compound, symmetry, functional, remark, ΔH_mix relative to SrNiO₃ (P63/mmc) and SrNiS₃ (P63/mmc) [meV atom⁻¹]
SrNiSO2, Cmcm, DFT (PBEsol), doubtful: the cell and its end members may not have kept one structure, 108.6